Within mTASK, Ru3RhSn8 (P422) (+1% biaxial strain in the (100) plane) is found to have an average DOS within approximately ±0.4 eV of the Fermi level of 0.477 states/eV per atom.